First-principles data

According to DFT (PBE), La2Ag3Ni3Al4 (space group Amm2) has a DOS near E$_{F}$ (about ±0.4 eV) of 0.659 states/eV per atom.
At the DFT (PBEsol) level, Mg$_{3}$HgSTe$_{3}$ (space group Pmm2, no. 25) (-0.5% uniaxial strain along [100]) shows an atomic volume of 30.8 Å³ per atom.